Computed values

Compound  Space group  Theory  Result
monoclinic C40H26Br2  No. 5  r2SCAN+rVV10  ⟨q_Bader⟩(C) -0.03 e; ⟨q_Bader⟩(H) 0.06 e; ⟨q_Bader⟩(Br) -0.09 e
Ni2V2O7  P21/c  r2SCAN+U  ⟨q_Bader⟩(Ni) 1.42 e; ⟨q_Bader⟩(V) 2.28 e; ⟨q_Bader⟩(O) -1.06 e
orthorhombic NdNi4Si  No. 65  r2SCAN  ⟨q_Bader⟩(Nd) 1.52 e; ⟨q_Bader⟩(Ni) -0.39 e; ⟨q_Bader⟩(Si) 0.02 e
tetragonal Mn2NbTi  No. 123  r2SCAN  ⟨q_Bader⟩(Ti) 1.22 e; ⟨q_Bader⟩(Nb) 0.58 e; ⟨q_Bader⟩(Mn) -0.90 e
CsYBeSe3  Cmcm  r2SCAN+rVV10  ⟨q_Bader⟩(Cs) 0.81 e; ⟨q_Bader⟩(Y) 1.96 e; ⟨q_Bader⟩(Be) 1.62 e; ⟨q_Bader⟩(Se) -1.46 e
Ni5PdP2  Immm  r2SCAN  ⟨q_Bader⟩(Ni) 0.11 e; ⟨q_Bader⟩(Pd) 0.05 e; ⟨q_Bader⟩(P) -0.30 e
SrCoSeO6  C2  r2SCAN+U  ⟨q_Bader⟩(Sr) 1.72 e; ⟨q_Bader⟩(Co) 1.69 e; ⟨q_Bader⟩(Se) 2.91 e; ⟨q_Bader⟩(O) -1.05 e
orthorhombic Ga8Pd3Y3  No. 71  r2SCAN  ⟨q_Bader⟩(Y) 1.68 e; ⟨q_Bader⟩(Pd) -0.84 e; ⟨q_Bader⟩(Ga) -0.31 e
tetragonal La2Pd5Zn  No. 107  r2SCAN  ⟨q_Bader⟩(La) 1.55 e; ⟨q_Bader⟩(Pd) -0.66 e; ⟨q_Bader⟩(Zn) 0.19 e
tetragonal manganese gallium selenide  No. 121  r2SCAN  ⟨q_Bader⟩(Mn) 1.12 e; ⟨q_Bader⟩(Ga) 1.08 e; ⟨q_Bader⟩(Se) -0.82 e
Ba2Pt7In12  P-6  r2SCAN  ⟨q_Bader⟩(Ba) 1.29 e; ⟨q_Bader⟩(Pt) -1.31 e; ⟨q_Bader⟩(In) 0.55 e
rhombohedral C3OSc8Se3  No. 166  r2SCAN  ⟨q_Bader⟩(Sc) 1.62 e; ⟨q_Bader⟩(C) -2.38 e; ⟨q_Bader⟩(O) -1.51 e; ⟨q_Bader⟩(Se) -1.44 e